{"compound": "Ir3Al5", "space_group": "P2/m", "method": "GGA-PBEsol", "enthalpy of formation [eV/atom]": -0.52}
{"compound": "CsRbLi2HfSe4", "space_group": "P2", "method": "vdW-DF2", "enthalpy of formation [eV/atom]": -1.45}
{"compound": "Sc3AlC", "space_group": "P63/mmc", "method": "MS-PBEl", "enthalpy of formation [eV/atom]": -0.50}
{"compound": "MgCd3HgSeTe4", "space_group": "Cm", "method": "r²SCAN", "enthalpy of formation [eV/atom]": -0.61}
{"compound": "Pt5Zn", "space_group": "P4/mmm", "method": "r²SCAN", "enthalpy of formation [eV/atom]": -0.21}
{"compound": "MgZnSi2N4", "space_group": "I-4", "method": "MS1", "enthalpy of formation [eV/atom]": -0.99}
{"compound": "Cd5HgSe3Te3", "space_group": "P3m1", "method": "DFT-LDA", "enthalpy of formation [eV/atom]": -0.37}
{"compound": "CrCu3As2", "space_group": "P-4m2", "method": "HSE", "enthalpy of formation [eV/atom]": -0.06}